First-principles data

LaI3 (P63/m) was studied in PBE, where its incompressibility equals 14 GPa.